Crystal  System  Functional  Remark  ⁷¹Ga QCC (C_Q) [MHz]  Quadrupolar asymmetry
amorphous InGaZnO4 of low density (5.24 g/cm³)  Ga atom (bonded to 5 O; to 4 O without the defect; 3.47 Å from the defect) at an O vacancy holding one H (charge -1; as H on metal; the missing O was bonded to 1 Ga and 2 Zn; nearest metals Zn at 1.3 Å, Zn at 1.6 Å, Ga at 1.7 Å, In at 3.1 Å and Zn at 3.5 Å)  r2SCAN  such values missed their lab check; a learned potential made the glass; metals trap two of the electrons, and in HSE06 such forms are almost never as stable as charge +1  -19.8  0.61